DFT results

crystal & space group & system & functional & remark & result \\
\hline
hydroxyl-covered monoclinic HfO2(-111) with OH densities of 2.3 nm⁻² (terminal) and 2.3 nm⁻² (bridging) & - & F atom (bonded to Si) of intact adsorbed SiF2, coverage 0.76 per nm² & r2SCAN on r2SCAN+rVV10 geometries & - & atoms-in-molecules (AIM) charge on F in the ground state -0.86 e; net Bader charge of the core-ionized fluorine atom, core-hole charge included -0.03 e; ΔN_Bader of the adsorbate (core-hole state minus ground state, overestimates charge transfer) 0.24 \\
Si0.5Ge0.5(100)-(2×1), with one Cl on each dimer atom & - & F atom (bonded to Si of the surface; F-surface Si 1.63 Å) of reacted F2 (split into 2 × F (on Si)), coverage 0.82 per nm² & r2SCAN on r2SCAN+rVV10 geometries & one random arrangement of the alloy; other products may be lower & atoms-in-molecules (AIM) charge on F in the ground state -0.89 e; net Bader charge of the core-ionized fluorine atom, core-hole charge included -0.12 e; ΔN_Bader of the adsorbate (core-hole state minus ground state, overestimates charge transfer) 0.21 \\
Pd & Fm-3m & F migration by the interstitial mechanism, at the highest saddle for diffusion in three dimensions, F next to 4 Pd & r2SCAN & run without spin, though r2SCAN would give the crystal moments & net Bader charge of fluorine -0.66 e; fluorine atomic volume V from Bader partitioning 8.1 Å³ \\